Calculated properties

Y4RuCd (F-43m, #216) | DFT-r2SCAN | 4d-projected local density of states at the Fermi level per eV per yttrium atom 0.98 | 4d-projected local density of states at the Fermi level per eV per ruthenium atom 0.36 | 4d-projected local density of states at the Fermi level per eV per cadmium atom 0.013